r²SCAN+rVV10 gives a Ti atom (in Cl3Ti; bonded to 3 Cl, and to P of the surface) of the adsorbed product of the step TiCl4 → TiCl3* + Cl* on clean (110) surface of InP (coverage 0.68 per nm²) (remark: the product may have lower forms) a Ti-Cl bond length (min) of 2.16 Å, a largest bonded Ti–Cl distance of 2.23 Å, a bond length between adsorbate Ti and surface P of 2.34 Å and a vertical position with respect to the top non-H surface atom prior to adsorption of 1.6 Å.